At the PET-OMat-S (machine-learned potential) level, L12 Ni3Co ((001) in-plane biaxial strain of +2.4%) shows a strain energy Es of 8.342 meV atom⁻¹ and a mean biaxial stress (tension positive) of 4.878 GPa.